L12 FePd$_{3}$, +2.4% (001) biaxial strain, out-of-plane dimension fixed by PBE -> mean nearest-neighbour (NN) spacing 2.783 Å, shortest bond length from Fe to its first coordination sphere 2.783 Å, longest center-to-vertex distance in the Fe coordination polyhedron 2.815 Å